Calculated properties

| Formula | Space group | System | Theory | Remark | Energy of formation [eV] |
|---|---|---|---|---|---|
| TaW3S3Se5 | P3m1 | neutral H interstitial, 36-atom cell, from the pure elements | HSE06+D3(BJ) | doubtful: it includes the strain energy of another functional's geometry | -0.9 |
| tetragonal ZrCuSiP | P4/nmm | neutral zirconium vacancy (VZr), 32-atom simulation cell, with respect to the elemental phases | r2SCAN+rVV10 | doubtful: it includes the strain energy of another functional's geometry | 5.1 |
| monoclinic LaPtNi2 | C2/m | neutral lanthanum vacancy (VLa) (16-fold site), 36-atom simulation cell, with respect to the elemental phases | r2SCAN+rVV10 | doubtful: it includes the strain energy of another functional's geometry | 2.2 |
| trigonal HfPt3Se8 | P-3m1 | neutral platinum vacancy (VPt) (site 2 of 2), 36-atom simulation cell, with respect to the elemental phases | SOGGA | doubtful: it includes the strain energy of another functional's geometry | 2.8 |
| BaPt2Zn2 | I4/mmm | neutral Ba vacancy, 25-atom cell, from the pure elements | HSE06 | doubtful: it includes the strain energy of another functional's geometry | 3.8 |
| tetragonal Ca2ScAg3 | P4/mmm | neutral calcium vacancy (VCa), 24-atom simulation cell, with respect to the elemental phases | r2SCAN+D3(BJ) | - | 1.9 |
| triclinic Pb7SnSe8 | P-1 | neutral lead vacancy (VPb) (site 2 of 4), 32-atom simulation cell, with respect to the elemental phases | PBEsol | - | 1.6 |
| tetragonal Sr4PbO5 | I4 | neutral lead vacancy (VPb), 40-atom simulation cell, with respect to the elemental phases | r2SCAN | - | 1.9 |
| Ti4VCrN6 | C2/m | neutral N vacancy (next to 1 Cr, 3 Ti and 2 V), 24-atom cell, from the pure elements | PBEsol | - | 1.8 |
| monoclinic V5Pd7 | C2/m | neutral interstitial boron (B_i), 36-atom supercell, V-rich conditions | PBEsol | - | 0.3 |
| tetragonal CaSc2In9 | P4/mmm | neutral scandium self-interstitial (Sc_i), 24-atom simulation cell, with respect to the elemental phases | MS-PBEl | doubtful: it includes the strain energy of another functional's geometry | 1.9 |
| tetragonal Sr2Mg2SiGe | P4mm | neutral silicon vacancy (VSi), 24-atom simulation cell, with respect to the elemental phases | r2SCAN+D3(BJ)-ATM | - | 2.7 |
| monoclinic ScSb3Se3Te3 | Cm | neutral selenium self-interstitial (Se_i), 30-atom simulation cell, with respect to the elemental phases | rVV10 | - | 1.4 |
| InAl5P4Sb2 | P3m1 | neutral Al-on-Sb antisite (next to 1 Al and 3 In), 48-atom cell, from the pure elements | LDA | doubtful: it includes the strain energy of another functional's geometry | 0.4 |
| TiMo2Pt | P42/mmc | neutral Ti vacancy, 32-atom cell, from the pure elements | r2SCAN | - | 2.3 |
| monoclinic TaMo3Se4Te4 | Cm | neutral interstitial oxygen (O_i), 24-atom simulation cell, with respect to the elemental phases | r2SCAN+rVV10 | - | -1.4 |